Computed values

When the (0001) facet of hexagonal NaBaPdH3 [P63/mmc] (outermost layer half a plane of Na, subsurface BaPdH3) is calculated with DFT (r2SCAN), the surface energy γ is 0.51 J/m^2.
We ran DFT (r2SCAN) on the (100) surface of TaRuPd2 [P4/mmm] (ending in half a plane of RuPd over TaPd) and found that its surface energy γ is 2.62 J/m^2.
We ran DFT (r2SCAN) on the (101) facet of tetragonal Sc4In2O [I4/mmm] (outermost layer half a plane of ScO, subsurface Sc) and found that its work function is 3.02 eV.
We ran r²SCAN with HSE06 band edges on Cl on O's site in Na2CaZrSi2O7F2 [P21/c] (site 4e at 0.13 0.52 0.23, in the growth that favours it most) (remark: further charges may be stable) and found that its ΔE_f(q = +1) with the Fermi energy at the VBM is -2.07 eV.
When the (114) facet of tetragonal Fe3Co4Si [I4/mmm] (outermost layer Fe3Co4Si, subsurface Fe3Co4Si) is calculated with DFT (r2SCAN), the atom-projected moment m of the Co atoms closest to the surface is 1.74 Bohr magnetons and the atom-projected moment m of the Fe atoms closest to the surface is 3.15 Bohr magnetons.
We ran r²SCAN with HSE06 band edges on an As_S center in orthorhombic AgAlP2S6 [Fdd2] (Wyckoff site 16b, x = 0.01, y = 0.28, z = 0.84) and found that its zero-phonon line energy E_ZPL for capture of an electron by the defect with charge 0 is 1.60 eV, its Franck-Condon shift d_FC for capture of an electron by a center of charge 0 is 0.41 eV, its average vibrational quantum for electron capture by a centre of charge 0 is 39 meV, its classical nonradiative multiphonon (NMP) barrier for electron capture in charge state 0 is 0.86 eV, its luminescence band maximum for radiative capture of an electron by the defect with charge 0 is 1.19 eV and its free-to-bound emission linewidth at room temperature (electron capture in charge state 0) is 0.37 eV.
When the (001) facet of orthorhombic perovskite barium hafnium sulfide (outermost layer 2 S, subsurface S) is calculated with DFT (r2SCAN), the surface energy γ is 0.66 J/m^2.
When a Se_S center in 1T-platinum disulphide (growth conditions giving the lowest defect formation energy) is calculated with r²SCAN+rVV10 with HSE06 band edges, the ΔH_f (E_F = E_VBM + E_g/2) is 0.02 eV.
We ran hybrid DFT (HSE06) on an As_Ge center in KTP-type potassium germanyl phosphate (at (0.25, 0.75, 0.81), Wyckoff 4a) and found that its (+/-) CTL above the VBM is 3.85 eV and its (+/-) CTL below the CBM is 1.79 eV.
We ran r²SCAN with HSE06 band edges on a Li_Zn center in tetragonal Mg2CdZnO4 [I-42m] (growth conditions giving the lowest defect formation energy) (remark: further charges may be stable) and found that its ΔH_f (E_F = E_VBM + E_g/2) is 1.32 eV.
When the (101) facet of tetragonal Cu4Ge [I4/m] (outermost layer Cu, subsurface Cu and Ge) is calculated with DFT (r2SCAN), the out-of-plane displacement of outer copper atoms (positive away from the slab centre) is -0.24 Å.
When Eu on Al's site in AlSb [F-43m] (in the growth that favours it most) is calculated with r²SCAN+rVV10 with HSE06 band edges, the ΔE_f(q = +2) with the Fermi energy at the VBM is 2.87 eV, the ΔE_f(q = +1) with the Fermi energy at the VBM is 1.97 eV, the ΔE_f(q = 0) with the Fermi energy at the VBM is 2.48 eV, the ΔE_f(q = -1) with the Fermi energy at the VBM is 3.17 eV and the ΔE_f(q = -2) with the Fermi energy at the VBM is 5.28 eV.